[rev-vdW-DF2] Co(CO)3(NO) adsorbed on Al/Co-terminated CoAl(110) precovered with 14.3 Al per nm², 0.91 nm² cell (remark: the surface itself rearranges; the layer rearranges into a lower form than its reference; an adsorbed state may be short-lived): minimum bond length from adsorbed-species cobalt to surface aluminum = 2.50 Å, minimum bond length from adsorbed-species nitrogen to surface aluminum = 1.89 Å, minimum bond length from adsorbed-species oxygen to surface aluminum = 1.85 Å, longest Co–C bond in the adsorbed species = 1.80 Å, longest C–O bond in the adsorbed species = 1.16 Å, Co-N bond length of the adsorbed species = 2.01 Å